DFT results

- an isolated pair of neutral Ga and Zr atoms, lowest electronic state found, spin-unrestricted: scalar-relativistic r2SCAN net number of unpaired spins (2.2 Å apart) 5, net number of unpaired spins (2.4 Å apart) 5
- bare Ru(0001), ordered monolayer of the carboxylic acid C13H26O2 (R-COOH → RCOO* + ½ H2, R = dodecyl), 5.29 molecules per nm², 1 per cell: rev-vdW-DF2 number of gauche bonds in the tails 0 per cell, mean number of bonds to the surface 2 per molecule, mean bond length from the molecule's O to the surface's Ru 2.10 Å
- loss of F⁻ on electron attachment to an isolated (CF$_3$)$_2$C=CH$_2$ molecule to leave neutral CF$_3$C(CF$_2$)CH$_2$, parent molecule: hexafluoroisobutene: ωB97M-V//ωB97X-D3(BJ) (remark: not checked against measurements) thermochemical threshold energy at 0 K 1.54 eV
- two-atom system of uncharged Ar and Mo in free space, b = 0 trajectory on the lowest electronic state found, as a function of relative translational energy: scalar-relativistic Hartree-Fock (remark: not checked against measurements) distance of closest approach (at 1 eV) 2.486 Å, distance of closest approach (at 3 eV) 2.097 Å, distance of closest approach (at 10 eV) 1.731 Å, distance of closest approach (at 30 eV) 1.400 Å, distance of closest approach (at 100 eV) 1.066 Å, distance of closest approach (at 300 eV) 0.811 Å